Calculated properties

When hexagonal SnCu2Zr (P6_3/mmc, hexagonal) (-3.6% (0001) biaxial strain) is calculated with r2SCAN, the cell length a is 4.142 Å, the unit-cell edge length c is 8.734 Å, the mass density is 8.626 g/cm³, the average nearest-neighbor distance ⟨d_NN⟩ is 2.578 Å, the shortest Cu–neighbor distance in the first coordination shell is 2.523 Å and the maximum first-shell Cu–neighbour separation r_max is 3.106 Å.